DFT results

compound & symmetry & case & theory & ΔE_sub [eV] \\
\hline
Ga₅AlP₆ & Pmm2 & selenium dopant on a phosphorus site (site 1 of 4), 1 in 12 & SOGGA11 & 0.73 \\